Calculated properties

Formula & Symmetry & Theory & Cell volume per atom [A^3/atom] \\
\hline
SrBiTiNbO6 & #216 & r2SCAN & 12.7 \\